Simulation summary

hexagonal WMoN$_2$ (space group P$\bar{6}$m2), +1.2% [1$\bar{1}$00]/[0001] shear strain
functional: DFT-PBEsol
average nearest-neighbor distance: 2.150 Å
shortest N–neighbor distance in the first coordination shell: 2.145 Å
maximum first-shell bond length around nitrogen: 2.193 Å

AlN, +1.5% [0001]/[1$\bar{1}$00] shear strain
functional: DFT-PBEsol
average nearest-neighbor distance: 1.889 Å
shortest N–neighbor distance in the first coordination shell: 1.888 Å
maximum first-shell bond length around nitrogen: 1.904 Å

Fe5Co4Ni (space group Cmmm), +2.4% biaxial strain in the (001) plane, other dimensions held
functional: DFT-PBEsol
average nearest-neighbor distance: 2.454 Å
shortest Fe–neighbor distance in the first coordination shell: 2.450 Å
maximum first-shell bond length around iron: 2.475 Å

trigonal Zr$_3$Mn$_8$Si (space group P3m1), ε = +2.4% along [0001], all other strain components zero
functional: DFT-PBEsol
remark: doubtful
average nearest-neighbor distance: 2.487 Å
shortest Zr–neighbor distance in the first coordination shell: 2.773 Å
maximum first-shell bond length around zirconium: 3.069 Å

GeBi$_2$Te$_4$, two-dimensional crystal, strained +4% along both in-plane axes
functional: DFT-PBEsol
average nearest-neighbor distance: 3.037 Å
distance between the outermost atomic planes: 10.69 Å
shortest Bi–neighbor distance in the first coordination shell: 3.060 Å
maximum first-shell bond length around bismuth: 3.249 Å

Ti$_3$SSe$_5$, two-dimensional crystal
functional: DFT (LDA)
average nearest-neighbor distance: 2.462 Å
distance between the outermost atomic planes: 3.126 Å
cell parameter a: 3.407 Å
b: 17.74 Å
average nearest-neighbor distance at the 6-coordinate Ti site: 2.490 Å

monoclinic Ag$_2$SiO$_3$ (space group P2$_1$/m), lattice fixed to that of Ag$_2$CO$_3$
functional: DFT-PBEsol
average nearest-neighbor distance: 1.803 Å
average nearest-neighbor distance at the 3-coordinate Si site: 1.650 Å

BaGeO$_2$, two-dimensional crystal, lattice fixed to that of PbGeO$_2$
functional: DFT-PBE
average nearest-neighbor distance: 2.038 Å
distance between the outermost atomic planes: 2.847 Å
average nearest-neighbor distance at the 3-coordinate Ba site: 2.624 Å

monoclinic LiFeP$_2$O$_7$ (space group P2$_1$), +3% (001) biaxial strain, out-of-plane dimension fixed
functional: DFT-PBEsol
average nearest-neighbor distance: 1.612 Å
shortest O–neighbor distance in the first coordination shell: 1.521 Å
maximum first-shell bond length around oxygen: 1.621 Å

tetragonal KSn$_2$Br$_5$ (space group I4/mcm), lattice fixed to that of KSn$_2$I$_5$
functional: DFT-r2SCAN
average nearest-neighbor distance: 2.901 Å
d$_{avg}$ (Br site to first-shell neighbours): 2.966 Å

TiSn3S8 (space group Pm), +1.6% biaxial strain in the (001) plane, other dimensions held
functional: PBE+D3(BJ)
average nearest-neighbor distance: 2.534 Å
shortest Sn–neighbor distance in the first coordination shell: 2.557 Å
maximum first-shell bond length around tin: 2.687 Å

monoclinic GaAl$_3$As$_3$Sb (space group Cm), +4.5% [001]/[010] shear strain
functional: DFT (LDA)
average nearest-neighbor distance: 2.453 Å
shortest As–neighbor distance in the first coordination shell: 2.421 Å
maximum first-shell bond length around arsenic: 2.496 Å

ZrMoTe$_4$, two-dimensional crystal
functional: DFT-PBEsol
average nearest-neighbor distance: 2.772 Å
distance between the outermost atomic planes: 4.000 Å
cell parameter a: 3.355 Å
b: 6.468 Å
average nearest-neighbor distance at the 6-coordinate Zr site: 2.874 Å

FeGe2 (space group Fmmm), +1.5% shear strain between [100] and [001]
functional: DFT-PBEsol
average nearest-neighbor distance: 2.485 Å
shortest Ge–neighbor distance in the first coordination shell: 2.503 Å
maximum first-shell bond length around germanium: 3.118 Å

orthorhombic PtPd$_3$Ni$_2$Si$_3$ (space group Amm2), ε = +3% along [100], all other strain components zero
functional: DFT-PBEsol
average nearest-neighbor distance: 2.371 Å
shortest Ni–neighbor distance in the first coordination shell: 2.308 Å
maximum first-shell bond length around nickel: 2.385 Å

tetragonal In$_3$AsSb$_2$ (space group I4/mmm), -4.5% (001) biaxial strain, out-of-plane dimension fixed
functional: DFT-PBE
average nearest-neighbor distance: 2.835 Å
shortest In–neighbor distance in the first coordination shell: 2.784 Å
maximum first-shell bond length around indium: 3.150 Å

tetragonal BaCrSb$_2$ (space group I4/mmm), ε = +2.4% along [100], all other strain components zero
functional: DFT-PBE
average nearest-neighbor distance: 3.058 Å
shortest Sb–neighbor distance in the first coordination shell: 2.749 Å
maximum first-shell bond length around antimony: 3.149 Å

cubic Cs$_2$PdF$_6$ (space group Fm$\bar{3}$m), ε = +2% along [111], all other strain components zero
functional: DFT-r2SCAN
average nearest-neighbor distance: 2.208 Å
shortest Pd–neighbor distance in the first coordination shell: 1.925 Å
maximum first-shell bond length around palladium: 1.925 Å

trigonal MgCdZn$_8$O$_{10}$ (space group P3m1), ε = +2% along [1$\bar{1}$00], all other strain components zero
functional: DFT-PBEsol
average nearest-neighbor distance: 1.994 Å
shortest O–neighbor distance in the first coordination shell: 1.962 Å
maximum first-shell bond length around oxygen: 2.231 Å

SnSi5Ge6 (space group Pm), +1.8% shear strain between [010] and [100]
functional: DFT-PBE
average nearest-neighbor distance: 2.432 Å
shortest Ge–neighbor distance in the first coordination shell: 2.384 Å
maximum first-shell bond length around germanium: 2.636 Å

trigonal Sr$_4$Nb$_2$O$_9$ (space group P$\bar{3}$m1), lattice fixed to that of Ba$_4$Nb$_2$O$_9$
functional: DFT-r2SCAN
average nearest-neighbor distance: 2.154 Å
d$_{avg}$ (Sr site to first-shell neighbours): 2.832 Å

cubic perovskite PbZrO$_3$
functional: DFT-PBE
remark: doubtful
average nearest-neighbor distance: 2.267 Å
average nearest-neighbor distance at the 6-coordinate Zr site: 2.094 Å

cubic SrSe (space group Fm$\bar{3}$m), +3.6% [001]/[110] shear strain
functional: DFT (LDA)
average nearest-neighbor distance: 3.068 Å
shortest Sr–neighbor distance in the first coordination shell: 3.068 Å
maximum first-shell bond length around strontium: 3.068 Å

cubic Ca$_3$CTe (space group Pm$\bar{3}$m), ε = -2.25% along [001], all other strain components zero
functional: DFT-PBEsol
average nearest-neighbor distance: 2.655 Å
shortest Te–neighbor distance in the first coordination shell: 3.467 Å
maximum first-shell bond length around tellurium: 3.507 Å

monoclinic CuP$_2$ (space group P2$_1$/c), +2.25% [010]/[001] shear strain
functional: DFT-PBE
average nearest-neighbor distance: 2.229 Å
shortest P–neighbor distance in the first coordination shell: 2.205 Å
maximum first-shell bond length around phosphorus: 2.520 Å

Ba2GaTaO6 (space group P4/mmm), +2.4% biaxial strain in the (100) plane, other dimensions held
functional: DFT-PBEsol
average nearest-neighbor distance: 2.154 Å
shortest Ga–neighbor distance in the first coordination shell: 2.004 Å

orthorhombic SnGe$_2$SiO$_8$ (space group Immm), ε = +4.5% along [001], all other strain components zero
functional: DFT-PBEsol
average nearest-neighbor distance: 1.859 Å
shortest Si–neighbor distance in the first coordination shell: 1.757 Å
maximum first-shell bond length around silicon: 2.091 Å

Pb3Si5 (space group P3m1), on the lattice of Pb3Ge5
functional: DFT-PBEsol
average nearest-neighbor distance: 2.524 Å
d$_{avg}$ (Si site to first-shell neighbours): 2.438 Å

rhombohedral Co$_2$CrFe$_3$O$_8$ (space group R$\bar{3}$m), +1.5% (0001) biaxial strain, out-of-plane dimension fixed
functional: DFT-PBE
average nearest-neighbor distance: 1.955 Å
shortest Fe–neighbor distance in the first coordination shell: 2.043 Å
maximum first-shell bond length around iron: 2.071 Å

monoclinic CoPdSi$_2$ (space group P2$_1$), lattice fixed to that of CoNiSi$_2$
functional: DFT-PBE
average nearest-neighbor distance: 2.321 Å
average nearest-neighbor distance at the 13-coordinate Pd site: 2.571 Å

trigonal Sr$_2$TiNbSe$_6$ (space group P$\bar{3}$m1), lattice fixed to that of Ba$_2$TiNbSe$_6$
functional: DFT-PBEsol
average nearest-neighbor distance: 2.757 Å
average nearest-neighbor distance at the 12-coordinate Sr site: 3.513 Å

monoclinic Ni$_3$Pd$_3$Sn$_2$ (space group Pm), lattice fixed to that of Ni$_3$Cu$_3$Sn$_2$
functional: DFT-PBE
average nearest-neighbor distance: 2.604 Å
average nearest-neighbor distance at the 12-coordinate Pd site: 2.696 Å